r²SCAN predicts that a S-on-F substitution (SF) in rhombohedral RhFrF6 (space group R-3, No. 148) (substitution level 1/18) has an energy of substitution of 2.94 eV.
r2SCAN+SOC predicts that Sc substituting for La (next to 7 Ga) in La4RhGa3 (space group Pmm2) (1 in 16) (remark: doubtful: it includes the strain energy of another functional's geometry) has an energy of substitution of 0.38 eV.
HSE gives an As-on-Se substitution (AsSe) (next to 2 Hg and 2 Zn) in orthorhombic Zn2Hg2CdSe5 (space group F222, No. 22) (substitution level 1/15) (remark: doubtful: it includes the strain energy of another functional's geometry) an energy of substitution of 1.98 eV.
GGA-PBEsol predicts that Mo substituting for Nb in Nb3S4 (space group P63/m) (1 in 12) has an energy of substitution of 0.95 eV.
GGA-PBEsol predicts that Mo substituting for Nb in Nb3In (space group Pm-3n) (1 in 24) has an energy of substitution of 0.18 eV.
PET-OMat-S (machine-learned potential) gives Sn substituting for Si (site 13 of 13) in Ge2Si13C (space group Cm) (1 in 39) an energy of substitution of 0.57 eV.
r2SCAN+D3(BJ) predicts that a Cd-on-Bi substitution (CdBi) in pyroxene-type GaBiO3 (substitution level 1/8) has an energy of substitution of 1.79 eV.
PET-OMat-S (machine-learned potential) gives a Zr-on-Nb substitution (ZrNb) in trigonal Nb2SrBa3O9 (space group P-3m1, No. 164) (substitution level 1/4) an energy of substitution of 0.05 eV.
SCAN+rVV10 predicts that Sr substituting for Ti in tetragonal PbTiO3 (space group P4mm) (1 in 8) (remark: doubtful: it includes the strain energy of another functional's geometry) has an energy of substitution of 6.09 eV.
HSE gives a Li-on-Pd substitution (LiPd) in tetragonal Al2Cu2PdIrTi2 (space group P-4m2, No. 115) (substitution level 1/4) (remark: doubtful: it includes the strain energy of another functional's geometry) an energy of substitution of 2.31 eV.
optB88-vdW gives a Sn-on-Bi substitution (SnBi) in monoclinic BiYNa2Te4 (space group P2/m, No. 10) (substitution level 1/4) (remark: doubtful: it includes the strain energy of another functional's geometry) an energy of substitution of 0.30 eV.
GGA-PBEsol gives a N-on-O substitution (NO) (next to 1 Mg and 2 Ni) in monoclinic Ni3Mg2O8 (space group C2/m, No. 12) (substitution level 1/16) an energy of substitution of 3.37 eV.